When Mg34ThB70 (P6/m) is calculated with r2SCAN, the computed electronic band gap is 0.0 eV.
We ran r2SCAN+rVV10 on PdSiSe3 (Pnnm) and found that its mass per unit volume is 5.21 g/cm^3, its energy relative to competing phases is 40 meV/atom and its cohesive energy E_c is 3.89 eV atom⁻¹.
When TlBaCaY(C2O4)4·8H2O (C2) is calculated with HSE06, the computed electronic band gap is 4.6 eV.
We ran r2SCAN on Re3B4 (P6_3/mmc) and found that its shear modulus of elasticity is 268 GPa and its tensile modulus is 644 GPa.
We ran r2SCAN+D4 on Nb11Ta2Te26 (C2/c) and found that its interlayer sliding barrier is 0.43 meV/Å² and its energy barrier for interlayer sliding at the more resistant gap if two exist is 0.43 meV/Å².
When Na2Nb6C3O6 (P63/mcm) is calculated with r2SCAN, the mass per unit volume is 5.90 g/cm^3, the energy relative to competing phases is 65 meV/atom, the cohesive energy E_c is 6.58 eV atom⁻¹ and the total DOS at the Fermi energy is 0.22 per eV per atom.
When Cd2TeS (P3m1) is calculated with r2SCAN+rVV10, the mass per unit volume is 5.39 g/cm^3, the energy relative to competing phases is 52 meV/atom and the cohesive energy E_c is 2.66 eV atom⁻¹.
When a neutral O vacancy in NaSr5Mn6O18 (P63/mcm) is calculated with r2SCAN, the change in net spin moment caused by a single vacancy is 0.00 μB.
When a (0 0 1) slab of Al4CuNa2Si2 (I4/mmm) is calculated with r2SCAN, the surface energy σ is 0.3 J/m^2.
When BeInAl2AsSe4 (P1) is calculated with r2SCAN, the E_form is -0.8 eV atom⁻¹.
When Ge5TeSe4 (C2/m) is calculated with HSEsol, the computed min. direct gap is 0.19 eV, the mass per unit volume is 6.01 g/cm^3 and the energy relative to competing phases is 67 meV/atom.
When C_i in AlPd6Ta (P4/mmm) is calculated with r2SCAN, the E_b of one added C atom is -2.16 eV, the V(host + one C atom) − V(host) is 9.6 Å^3 and the ΔM_tot of the cell on adding one C atom is 0.00 μB.